Computed values

[PET-MAD-S 1.6 (machine-learned potential)] TiAuZn2 (space group #216) (remark: without LO-TO splitting): highest optical phonon frequency at Γ = 225 cm^-1